First-principles data

[PBEsol] InGaPAs in I212121, -1% uniaxial strain along [010]: unit-cell edge length a = 5.768 Å, unit-cell parameter b = 5.694 Å, c lattice constant = 11.63 Å, density = 5.053 g/cm³, average nearest-neighbor distance = 2.441 Å, shortest Ga–X distance (X in the first shell) = 2.382 Å